DFT results

Formula  Symmetry  Case  Method  Remark  Calculated electronic band gap [eV]
MgIn2As2  -  (10-10) film, about 10 Å thick (on the ordered crystal's own axes)  WC  -  0.0
Mn2IrRh2PtAl2  P-4m2, No. 115  -  N12  -  0.0
RhCu5  -  (010) surface slab, with a thickness of about 7 Å  HSE12s  -  0.0
Ir3Sn4  -  (10-11) surface slab, approx. thickness 7 Å, Si instead of the outermost Sn  HSE06  -  0.0
manganese gallate (MnGa2O4)  C2/m, No. 12  (010) facet, 6.0 Å thick film  r2SCAN+rVV10  not the ground state  1.1
MgPd2(001)  Pnma, No. 62  12.2 Å thick film  HSE06  -  0.0
TlCuS  P4/nmm, No. 129  -  GW (G0W0@PBEsol)  -  0.4
ScZr5Ru4  P4/mmm  (110) surface, 9.2 Å film  HSE06  -  0.0
BaAuSbTe3  P21/m  (010) surface, 11.1 Å film  HSEsol  -  1.3
Hf3Zr2S8Te2  Cm, No. 8  atomically thin sheet, thickness 1 layer  HSE12  -  0.8
MgPtIn  F-43m, No. 216  -  HSE06  -  0.0
SrV2O6  C2/m  -  PBEsol  -  2.4
Mg3La3Ir2Au  P-62m  -  HISS  -  0.0
CaSc4Ga5(110)  P4/mmm, No. 123  9.5 Å thick film  r2SCAN+D3(BJ)  -  0.0
Y2PtTe  -  (11-20) surface slab, ~10 Å thick, indexed on the ordered crystal's axes, outermost Pt replaced by Pd  HSE06  -  0.0
Nb4W3Mo4  C2/m, No. 12  -  HISS  -  0.0